Q: What does DFT (PBE) give for Ba₂HfZrO₆ [P4/mmm]?
A: The computed smallest direct gap is 3.530 eV.

Task: estimate the EAM (force field) result for Co₃PdNi₂ [P3m1].
Answer: elastic constant C44 57.46 GPa, Poisson's ratio (Hill average) 0.337, longitudinal speed of sound in a polycrystal 5.263 km/s, transverse speed of sound in a polycrystal 2.610 km/s and elastic Debye temperature 382.6 K

Task: estimate the vdW-DF-cx result for a sheet of MgI2 (-1.6% uniaxial strain in its plane, at right angles to a shortest lattice vector).
Answer: electron affinity 2.53 eV

Task: estimate the DFT (PBE) result for NaBiS₂ (sodium bismuth disulfide) [R3̄m].
Answer: volume 24.7 Å³/atom